DFT results

r2SCAN+rVV10 gives the reaction SnCl4(g) + H* → SnCl3* + HCl(g) (exchange with a surface group; the two bonds swap partners) at a surface Ge atom next to Ge on H-covered Si(001)-2×1 (2.36 nm² cell) (remark: other bonds change too) a bond distance of the new Sn-Ge bond in the product state of 2.61 Å.